formula & space group & method & remark & net magnetic moment μ [μ_B/atom] \\
\hline
As$_{2}$CuO$_{2}$Y$_{3}$ & No. 62 & r²SCAN+rVV10 & - & 0.0 \\
Ag3VO4 & Pnma & HSE06 hybrid DFT & - & 0.0 \\
V3Tc3MnRu & P4mm & r²SCAN+rVV10 & - & 0.4 \\
O$_{2}$SnSr & No. 29 & r2SCAN meta-GGA & - & 0.0 \\
V$_{2}$P (divanadium phosphide) & No. 62 & r2SCAN meta-GGA & - & 0.0 \\
cubic CsFeO$_{2}$ & - & HSE06 hybrid DFT & - & 0.0 \\
TlFeO3 & R3m & r2SCAN meta-GGA & - & 0.0 \\
Cu$_{2}$O$_{4}$Si & No. 121 & r²SCAN+U & - & 0.0 \\
O$_{8}$SiV$_{5}$ & No. 216 & r²SCAN+U & the magnetic order is undecided & 0.0 \\
tetragonal potassium chromium trifluoride & - & r²SCAN+U & - & 0.0 \\
F$_{12}$InMo$_{3}$ & No. 14 & r2SCAN meta-GGA & - & 0.0 \\
Ni2Se3 & R-3 & r²SCAN+rVV10 & - & 0.1 \\
Ca3LaAlAs4 & Pbam & r2SCAN meta-GGA & - & 0.0 \\
BeSb$_{2}$Si$_{2}$ & No. 22 & r²SCAN+rVV10 & - & 0.0 \\
PbRb$_{2}$Sn & No. 15 & r²SCAN+rVV10 & - & 0.0 \\
As$_{3}$Cr$_{2}$Sc & No. 160 & r²SCAN+rVV10 & - & 0.0 \\
HfO$_{12}$W$_{4}$ & No. 2 & HSE06 hybrid DFT & - & 0.0 \\
Nb4V12BeB9 & P4/mcc & r2SCAN meta-GGA & - & 0.0 \\
Mg$_{2}$Si$_{4}$W$_{3}$ & No. 14 & r2SCAN meta-GGA & - & 0.0 \\
CuHf$_{2}$Si$_{3}$ & No. 115 & r2SCAN meta-GGA & - & 0.0 \\
CoVWN4 & P2/m & r2SCAN meta-GGA & - & 0.0 \\
Cr$_{2}$IrSe$_{5}$ & No. 6 & r²SCAN+rVV10 & the magnetic order is undecided & 0.0 \\
InReS3 & P-1 & r²SCAN+rVV10 & - & 0.0 \\
Au$_{3}$Ir$_{2}$ & No. 59 & r2SCAN meta-GGA & - & 0.0 \\
S$_{7}$Si$_{3}$ & No. 164 & r²SCAN+rVV10 & - & 0.0 \\
O$_{4}$Sn$_{2}$Zr & No. 139 & r2SCAN meta-GGA & - & 0.0 \\
Ga$_{2}$Te & No. 2 & r²SCAN+rVV10 & - & 0.0 \\
Mg3BiAs2P & P3m1 & r²SCAN+rVV10 & - & 0.0 \\
CsRb3KBaMg8Ga8(NO)F48·2H2O & P1 & r2SCAN meta-GGA & - & 0.0 \\
BaO$_{12}$Re$_{4}$ & No. 229 & r2SCAN meta-GGA & - & 0.0 \\
BaZrS$_{3}$ (barium zirconium sulfide) & No. 63 & r2SCAN meta-GGA & - & 0.0 \\
EuNi$_{3}$N$_{3}$ & No. 191 & r2SCAN meta-GGA & - & 0.7 \\